Computed values

formula & space group & functional & net moment [μB/atom] \\
\hline
Al$_{11}$As$_{7}$Te$_{6}$ & #216 & HSE06 & 0.0 \\
TiFeOs$_{2}$ & #225 & r2SCAN & 1.0 \\